Computed values

At the DD-r²SCANH level, LiSrP [P4/nmm] shows a calculated bandgap energy of 1.71 eV.